Computed values

According to RPBE//r2SCAN+rVV10, the reaction Hf(NEtMe)4 → Hf(NEtMe)3* + NEtMe* (dissociative adsorption) on bare Si(100), with buckled dimers (p(2×2)) (1.18 nm² cell) (remark: r2SCAN+rVV10 missed its lab check on barriers; a higher saddle may lie on the way; a lower path may exist; crowded by its periodic images; other bonds change too; the saddle may be that of another motion) has a reverse barrier of 1.22 eV. At the r2SCAN+rVV10 level, an unsaturated bond on a Si atom bonded to three C atoms, close to the interface of SiO2 on 4H-SiC(1-100) (0.2 Å into the 4H-SiC from interface 1, total charge 0, reaction: Si• + H2 → Si-H + H) (remark: one path at one site in one model; the end was held apart, and is no minimum; a doubtful saddle; no saddle lies above both ends; the same calculation in HSE06 missed its lab check) shows a reverse barrier of 0.00 eV. According to ωB97M-V//r2SCAN+rVV10 with a CCSD(T) cluster correction, the reaction O-Sn(NMe2)3* → O-SnH(NMe2)2* + MeN=CH2 (β-hydride elimination; following O-H* + Sn(NMe2)4 → O-Sn(NMe2)3* + HNMe2; the grafted Sn is bonded to one O of the surface) on α-cristobalite SiO2(101) surface with a single-silanol density of 4.9 nm⁻² (lateral cell area of 1.63 nm²) (remark: not checked against measurements; other bonds change too) has a reverse barrier (from the adsorbed products) of 2.00 eV.